At the GFN1-xTB (tight binding) level, ordered Ge0.75Si0.25 (space group R3m, No. 160) ([0001]–[11-20] shear strain: +3.6%) shows a lowest optical-branch frequency at the BZ center (negative for an imaginary mode) of 56.61 cm-1.
At the SevenNet-l3i5 (machine-learned potential) level, TaSbS5 (space group I4mm, No. 107) shows a lowest optical-branch frequency at the BZ center (negative for an imaginary mode) of -125.2 cm-1.
At the PET-MAD-S 1.6 (machine-learned potential) level, PF4Br (space group P4/nmm) shows a lowest optical-branch frequency at the BZ center (negative for an imaginary mode) of 37.74 cm-1.
At the PET-OMat-S (machine-learned potential) level, Sn8ZnPt (space group C222, No. 21) shows a lowest optical-branch frequency at the BZ center (negative for an imaginary mode) of 39.96 cm-1.
According to SevenNet-l3i5 (machine-learned potential), Sr2AsF (space group P4/mmm) has a lowest optical-branch frequency at the BZ center (negative for an imaginary mode) of 37.19 cm-1.
According to DFT-PBE, rutile GeO2 ([100]–[001] shear strain: +6.75%) has a lowest optical-branch frequency at the BZ center (negative for an imaginary mode) of 149.3 cm-1.
According to DFT-PBE, Al2GaSb2As (space group P3m1, No. 156) (ε_biax = +3% in the (10-10) plane, all other strains zero) has a lowest optical-branch frequency at the BZ center (negative for an imaginary mode) of 46.77 cm-1.
At the DFT-PBEsol level, ordered Sn0.25Ge0.75 (space group P-3m1, No. 164) (under biaxial strain of -0.8% in the (0001) plane) shows a lowest optical-branch frequency at the BZ center (negative for an imaginary mode) of 35.53 cm-1.
At the DFT-PBE level, a 2D sheet of ordered GeS0.5Se0.5 (in-plane ε_xx = ε_yy = -1%) shows a lowest optical-branch frequency at the BZ center (negative for an imaginary mode) of 52.48 cm-1.
According to DFT-r2SCAN, ordered Ge2.5Si0.5N4 (space group I-4, No. 82) ([100]–[001] shear strain: +4.5%) has a lowest optical-branch frequency at the BZ center (negative for an imaginary mode) of 160.7 cm-1, a mean high-frequency relative permittivity of 5.153 and a static refractive index n(0) averaged over directions of 2.270.
According to MACE-MPA-0 (machine-learned potential), ordered MoS1.5Te0.5 (space group Ima2, No. 46) has a lowest optical-branch frequency at the BZ center (negative for an imaginary mode) of -31.85 cm-1.
At the SevenNet-l3i5 (machine-learned potential) level, Sn3TiO6 (space group P4/mmm, No. 123) shows a lowest optical-branch frequency at the BZ center (negative for an imaginary mode) of -219.6 cm-1.